compound; case; theory; remark; lower-bound log₁₀ uptake-rate ratio, TiSi2(001)/HfO2, at 550 °C; upper bound on log10(r_TiSi2(001)/r_HfO2) at 550 °C
clean C54-TiSi2(001) relative to a-HfO2 with a surface coverage of 6.7 OH nm⁻²; "initial uptake of MoO2Cl2 after the inhibitor 3-hexyne (100 Pa; a full layer wherever it stays), precursor at 10 Pa"; transition-state theory on r2SCAN+rVV10 (no better than guessing on published processes); "this method missed its lab check on sticking probabilities; first steps on ideal surfaces, not a film's selectivity; one patch of a glass that a learned potential made; the limits are for a further step that takes 1 s or no time; the slab has a lower form; this approach missed its lab check on selectivity; uptake on TiSi2(001) may be too high"; -3.8; 0.0